{"formula": "α-cristobalite SiO2(101) surface with 4.9 single silanol groups per nm²", "case": "C atom (in C9H17HfN2; bonded to H, 2 C and Hf; one of 5 alike) of the adsorbed product of the step O-H* + HfCp(NMe2)3 → O-Hf(C5H5)(NMe2)2* + HNMe2, 0.61 nm⁻² coverage", "xc": "HSE06 ΔSCF on r²SCAN+rVV10 geometries", "remark": "not checked against measurements; the product may have lower forms", "C 1s chemical shift ΔE_b against C with H, 2 C and Hf neighbours in HfCp(NMe2)3 vapour [eV]": 0.33}
{"formula": "surface-hydroxylated (0001) α-Al2O3 (areal density of bridging OH = 15.3 nm⁻²)", "case": "C atom (in C4H10AlO2; bonded to 3 H and O) of the adsorbed product of the step O-AlMe(OiPr)* + H2O2 → O-Al(OMe)(OiPr)* + H2O (earlier: AlMe2(OiPr) monomer binds at O-H and loses Me as CH4), 0.73 nm⁻² coverage", "xc": "r²SCAN ΔSCF on r²SCAN+rVV10 geometries", "remark": "not checked against measurements; the product may have lower forms", "C 1s core-electron binding energy shift (ΔCEBE) relative to C attached to 3 H and Al in an isolated (CH3)2AlOCH(CH3)2 molecule [eV]": 0.66, "initial-state part of the C 1s shift (relative to C bonded to 3 H and Al in gaseous AlMe2(OiPr)) [eV]": 1.06, "final-state (screening) component of the C 1s core-level shift relative to C bonded to 3 H and one Al neighbour in gaseous dimethylaluminium isopropoxide [eV]": -0.40}
{"formula": "fluorinated monoclinic HfO2(-111), with 18.3 F per nm²", "case": "C atom (bonded to 2 H, O and C; C-O 1.46 Å, C-C 1.50 Å) of intact adsorbed Si(OEt)4, coverage 0.76 per nm²", "xc": "r²SCAN ΔSCF on r²SCAN+rVV10 geometries", "remark": "not checked against measurements; the surface is metastable, as it has a lower form; a bond of the surface opens", "ΔE_B C 1s (ref. C bonded to 2 H, O and C in gaseous TEOS) [eV]": 0.88, "initial-state part of the C 1s shift (relative to C bonded to 2 H, O and C in gaseous Si(OEt)4) [eV]": 1.76, "final-state (screening) part of the C 1s shift (relative to C bonded to 2 H, O and C in gaseous Si(OEt)4) [eV]": -0.88}
{"formula": "nitrided SiO2 on the (11-20) face of 4H-SiC", "case": "C atom (bonded to 1 C at 1.65 Å and 3 Si at 1.92 to 1.94 Å; bonded to the added C; 7.0 Å into the 4H-SiC from the other interface) at C on Si's site (charge 0; 6.8 Å into the 4H-SiC from the interface) in a stack", "xc": "r²SCAN ΔSCF on HSE06 geometries", "remark": "atoms' shifts narrowly missed their lab check; one small model of the interface", "C 1s CLS vs. the same atom with the defect absent [eV]": 0.66}
{"formula": "pristine Rh(111)", "case": "C atom (in CH3; bonded to 3 H, and to Rh of the surface) of the adsorbed product of the step SiMe3* → SiMe2* + Me* (earlier: SiMe3(NMe2) dissociates at its bond to NMe2), 1.01 nm⁻² coverage", "xc": "RPBE ΔSCF on r²SCAN+rVV10 geometries", "remark": "not checked against measurements; the product may have lower forms", "core-level C 1s binding-energy shift (relative to C bonded to 3 H and Si in gaseous SiMe3(NMe2), after adding the adsorbate-free surface's work function) [eV]": -1.77}
{"formula": "pristine Ru(0001)", "case": "C atom (in C14H18Ru; bonded to 2 H and 2 C; one of 2 alike) of reacted Ru(EtCp)2 (rearranged), 0.99 nm⁻² coverage", "xc": "r²SCAN ΔSCF on r²SCAN+rVV10 geometries", "remark": "not checked against measurements; other products may be lower; the hole is probably overscreened in this small cell; a charge-transfer final state, so the main line may lie higher", "core-level C 1s binding-energy shift (relative to C bonded to 2 H and 2 C in gaseous Ru(EtCp)2, after adding the adsorbate-free surface's work function) [eV]": 0.20, "final-state (screening) part of the C 1s shift (relative to C bonded to 2 H and 2 C in gaseous Ru(EtCp)2, after adding the adsorbate-free surface's work function) [eV]": -1.41}